Calculated properties

formula	system	functional	remark	result
hydroxylated m-HfO2(-111), OH_t = 2.3 nm⁻² and OH_br = 2.3 nm⁻² (t = terminal, br = bridging)	reaction O-H* + SiH3(NSi2H6) → O-SiH3* + disilazane (first ligand exchange), 1.31 nm² cell	HSE06-D3(BJ)//r2SCAN+rVV10	r2SCAN+rVV10 missed its lab check on barriers; a more strongly bound state lies off this path; other bonds change too	activation energy from the adsorbed state 0.26 eV
H-covered Si(001)-2×1, strained by −1.5% in its plane	reaction Si3H8(g) + H* → SiH3* + Si2H6(g) (exchange with a surface group; the molecule's Si atom gives one of its own H atoms to the leaving group, and takes the surface's) at a surface Si atom, 2.29 nm² cell	ωB97M-V//r2SCAN+rVV10 with a CCSD(T) cluster correction	not checked against measurements; a higher saddle may lie on the way	activation energy from the adsorbed state 2.14 eV; saddle-point energy relative to the separated reactants 1.56 eV; reverse barrier from the adsorbed products 2.25 eV; overall reaction barrier, maximum energy rise from any state to a subsequent state, including product desorption 2.14 eV
amorphous SiO2 with 4.1 OH per nm²	reaction O-H* + BuCCH → O-(BuCCH·H)* (BuCCH = 1-hexyne), 1.45 nm² cell	ωB97M-V//r2SCAN+rVV10	r2SCAN+rVV10 missed its lab check on barriers; one patch of a glass that a learned potential made; the slab has a lower form	activation barrier from the adsorbed state 1.86 eV; E_TS − E(separated reactants) 0.89 eV
clean TiN(100)	reaction AlMe3 → AlMe2* + Me* (AlMe3 = trimethylaluminium), 1.16 nm² cell	optB88-vdW//r2SCAN+rVV10	r2SCAN+rVV10 missed its lab check on barriers	activation barrier from the adsorbed state 1.50 eV; E_TS − E(separated reactants) -0.41 eV
otherwise clean Si(001)-(2×1) with one Ge substituent in the nearest equivalent top site unbonded to the site	reaction H* + H* → H2(g) (recombinative desorption) at the two atoms of one dimer (Si-H and Si-H), 2.36 nm² cell	rev-vdW-DF2//r2SCAN+rVV10	r2SCAN+rVV10 missed its lab check on barriers	activation barrier 2.31 eV; reverse barrier from the adsorbed products 0.58 eV
clean molybdenum (110) surface	reaction MeSH → SMe* + H* (by S-H scission; MeSH = methanethiol), 1.12 nm² cell	optB88-vdW//r2SCAN+rVV10	r2SCAN+rVV10 missed its lab check on barriers	activation barrier from the adsorbed state 0.20 eV; E_TS − E(separated reactants) -1.37 eV
amorphous Al2O3 surface bearing 7.2 OH groups per nm²	reaction RuCp2 → Ru(C5H5)* + C5H5* (RuCp2 = bis(cyclopentadienyl)ruthenium), 1.11 nm² cell	ωB97M-V//r2SCAN+rVV10	r2SCAN+rVV10 missed its lab check on barriers; a higher saddle may lie on the way; one patch of a glass that a learned potential made; the saddle covers only part of the step; the saddle may be that of another motion; the slab has a lower form	activation barrier from the adsorbed state 3.58 eV; E_TS − E(separated reactants) 2.62 eV
β-Si3N4(0001) surface with 6.0 NH2 and 6.0 NH groups per nm²	etch step (*N)2(*NH)Si(NH2) + HF(g) → (*N)(*NH)SiF(NH2) + *NH (HF breaking the Si-N back bond (to *N)), 1.50 nm² cell	rev-vdW-DF2//r2SCAN+rVV10	r2SCAN+rVV10 missed its lab check on barriers; a higher saddle may lie on the way	activation energy from the adsorbed state 1.86 eV; transition-state energy vs. reactants at infinite separation 1.12 eV
H-terminated Ge(100)-(2×1) with one H per dimer atom	reaction Ge-H* + AlMe2(OiPr) → Ge-AlMe(OiPr)* + CH4 (ligand exchange on a hydrogen-ended surface), 1.28 nm² cell	r2SCAN+rVV10	not checked against measurements	activation energy from the adsorbed state 0.94 eV; saddle-point energy relative to the separated reactants 0.32 eV; reverse barrier from the adsorbed products 1.56 eV; overall reaction barrier, maximum energy rise from any state to a subsequent state, including product desorption 0.94 eV
otherwise bare InP(110)	reaction C2H5* → H* + C2H4(g) (β-hydride elimination; the group's β H atom goes to a surface P atom that is bonded to its site) at two bonded surface atoms (In-C2H5 and bare P), 1.47 nm² cell	HSE06-D3(BJ)//r2SCAN+rVV10	not checked against measurements; the reference surface relaxed to a lower form	activation barrier 1.09 eV; reverse barrier from the adsorbed products 0.55 eV
amorphous Si2N2O with surface coverages of 1.7 nm⁻² for NH2, 3.4 nm⁻² for OH and 3.4 nm⁻² for NH	reaction aniline → NHPh* + H* (by N-H scission, opening one of the surface's Si-N bonds), 1.18 nm² cell	HSE06-D3(BJ)//r2SCAN+rVV10	r2SCAN+rVV10 missed its lab check on barriers; its edge-sharing tetrahedra may be unusually reactive; one patch of a glass that a learned potential made; the slab has a lower form	activation barrier from the adsorbed state 1.76 eV; E_TS − E(separated reactants) 0.85 eV
AlF3/α-AlF3(01-12) with one AlF3 unit added	ligand transfer F* + BBr3 → Br* + BFBr2, which hands Br to the added Al atom (originally bonded to 5 F), 1.92 nm² cell	r2SCAN+rVV10	this method missed its lab check on barriers; the barrier may be largely the molecule's release from another site	activation energy from the adsorbed state 0.88 eV; transition-state energy vs. reactants at infinite separation 0.14 eV; reverse barrier from the adsorbed products 1.24 eV; overall activation energy with desorption included, taken as the largest climb from any state to a later one 0.88 eV
H-precovered 4H-SiC(000-1) surface with bilayer steps, bare only where the reaction needs open sites	reaction SiCl4(g) → SiCl3* + Cl* (dissociative adsorption; SiCl3 goes to the C atom and Cl to the Si atom) at an atom of a step's edge and the lower terrace's nearest (bare Si and bare C), 2.62 nm² cell	rev-vdW-DF2//r2SCAN+rVV10	r2SCAN+rVV10 missed its lab check on barriers	activation energy from the adsorbed state 0.32 eV; saddle-point energy relative to the separated reactants -0.07 eV; activation energy of the reverse reaction 1.20 eV; max(E_j − E_i) over all states i and later states j of the reaction path 0.32 eV